Simulation summary

4H-SiC, Al–Al complex (AlSi–AlSi), 4H polytype, charge 0, spin 1, on the quasi-cubic site of Si and the quasi-cubic site of Si, about Cs symmetry, nucleus: Si with 4 C at 1.86 to 1.89 Å, 3.57 Å from the atom with the most spin, mean of 2 alike by PBEsol on HSE06 geometries (remark: the ground state is unsure; probably depends on the cell's size) → net spin on the atom (in its Voronoi cell) 0.004 electrons
monoclinic HfO<sub>2</sub> (space group P2<sub>1</sub>/c), In–H complex (In<sub>Hf</sub>–H<sub>i</sub>), charge -1, spin 1/2, about C1 symmetry, nucleus: Hf with 7 O at 2.04 to 2.26 Å, 5.65 Å from the atom with the most spin by r2SCAN on HSE06 geometries (remark: this charge is never the stable one) → net spin on the atom (in its Voronoi cell) 0.011 electrons
Si-I, Al–Se complex (AlSi–SeSi), charge 0, spin 1/2, about C3v symmetry, nucleus: Si with 4 Si at 2.35 to 2.36 Å, 5.83 Å from the atom with the most spin, mean of 3 alike by DD-PBE0 on HSE06 geometries (remark: probably depends on the cell's size) → net spin on the atom (in its Voronoi cell) 0.004 electrons
HfSiO<sub>4</sub> (space group I4<sub>1</sub>/amd), Cu atom occupying a Hf lattice site (CuHf), charge -2, spin 1/2, about C2v symmetry, nucleus: Cu with 4 O at 2.06 to 2.11 Å, part of the defect and with the most spin by r2SCAN on HSE06 geometries → net spin on the atom (in its Voronoi cell) 0.779 electrons
A-type La<sub>2</sub>O<sub>3</sub>, Cr atom occupying a La lattice site (CrLa), charge +1, spin 1, about C3v symmetry, nucleus: Cr with 4 O at 1.77 to 1.82 Å, part of the defect and with the most spin by r2SCAN on HSE06 geometries → net spin on the atom (in its Voronoi cell) 1.842 electrons
zinc-blende GaP (space group F-43m), Te on P's site next to a vacancy of Ga, charge -1, spin 1/2, about Cs symmetry, nucleus: P with 4 Ga at 2.36 to 2.38 Å, 3.79 Å from the atom with the most spin, mean of 2 alike by DD-PBE0 on HSE06 geometries → net spin on the atom (in its Voronoi cell) 0.046 electrons
wurtzite AlN (space group P6<sub>3</sub>mc), Se atom occupying a N lattice site (SeN), charge 0, spin 1/2, about Cs symmetry, nucleus: Al with 4 N at 1.86 to 1.90 Å, 4.96 Å from the atom with the most spin, mean of 2 alike by HSE06 → net spin on the atom (in its Voronoi cell) 0.011 electrons, net s spin on the atom (in its PAW sphere) 0.004 electrons, net p spin on the atom (in its PAW sphere) 0.003 electrons, net d spin on the atom (in its PAW sphere) 0.001 electrons
monoclinic ZrO<sub>2</sub>, Sc atom occupying a Zr lattice site (ScZr), charge +1, spin 1, about C1 symmetry, nucleus: Sc with 7 O at 2.10 to 2.22 Å, part of the defect, 2.16 Å from the atom with the most spin by PBEsol on HSE06 geometries (remark: a lower, rearranged state exists) → net spin on the atom (in its Voronoi cell) -0.015 electrons
rutile SnO<sub>2</sub> (space group P4<sub>2</sub>/mnm), N–Zn complex (NO–ZnSn), charge 0, spin 1/2, about C1 symmetry, nucleus: Sn with 5 O at 2.03 to 2.08 Å and 1 N at 2.17 Å, 2.17 Å from the atom with the most spin by PBEsol on HSE06 geometries → net spin on the atom (in its Voronoi cell) -0.001 electrons
HfZrO<sub>4</sub> (space group Pc), F–F complex (FO–FO), polar orthorhombic phase, Hf and Zr in alternate (001) planes, charge +1, spin 1/2, on the O site with 1 Hf and 2 Zr at a mean 2.11 Å and the O site with 2 Hf and 1 Zr at a mean 2.11 Å, about C1 symmetry, nucleus: F with 2 Zr at 2.18 to 2.30 Å, 1 Hf at 2.23 Å and 1 O at 2.47 Å, part of the defect, 2.18 Å from the atom with the most spin by HSE06 (remark: this charge is never the stable one) → net spin on the atom (in its Voronoi cell) 0.029 electrons, net p spin on the atom (in its PAW sphere) 0.002 electrons
zinc-blende SiGe (space group F-43m), Ni on Si's site, an ordered alloy, charge +1, spin 1/2, about C3v symmetry, nucleus: Ge with 4 Si at 2.40 Å, 6.04 Å from the atom with the most spin, mean of 3 alike by DD-PBE0 on HSE06 geometries (remark: sensitive to the k-mesh) → net spin on the atom (in its Voronoi cell) 0.023 electrons
rutile TiO<sub>2</sub> (space group P4<sub>2</sub>/mnm), Tc atom occupying a Ti lattice site (TcTi), charge -2, spin 3/2, about Cs symmetry, nucleus: Ti with 6 O at 1.87 to 2.02 Å, 3.56 Å from the atom with the most spin by PBEsol on HSE06 geometries (remark: this charge is never the stable one) → net spin on the atom (in its Voronoi cell) 0.165 electrons
zinc-blende GaAs (space group F-43m), N on As's site next to Sn on Ga's site, charge 0, spin 1/2, about C3v symmetry, nucleus: Ga with 4 As at 2.45 to 2.47 Å, 5.95 Å from the atom with the most spin, mean of 3 alike by r2SCAN on HSE06 geometries (remark: a mean over unlike nuclei or directions) → net spin on the atom (in its Voronoi cell) 0.006 electrons